CsCuCdS2 in Cmme; DFT (PBEsol); minimum optical phonon frequency ω_min at the Γ point (imaginary modes negative) 12.79 cm⁻¹; one-third of the trace of the high-frequency dielectric tensor 5.193; long-wavelength index of refraction (isotropic average) 2.279
KScCdF6 in P312; HSE06 hybrid DFT; minimum optical phonon frequency ω_min at the Γ point (imaginary modes negative) 74.02 cm⁻¹